First-principles data

When a Zn interstitial in β-Si3N4 (direction-averaged, q = +2, n_def = 1e20 cm⁻³, carrier-phonon scattering not included) is calculated with HSE06 (partly with r2SCAN force constants) + T-matrix and Boltzmann transport (remark: the same calculation in r2SCAN missed its lab check on dopants that give free carriers; the defect's scattering is probably a little low; this method makes the pure crystal's conductivity far too high; rough, as an atom is too loosely held to be harmonic), the κL at 200 K is 189 W m⁻¹ K⁻¹, the κL at 400 K is 95.7 W m⁻¹ K⁻¹ and the κL at 600 K is 63.4 W m⁻¹ K⁻¹.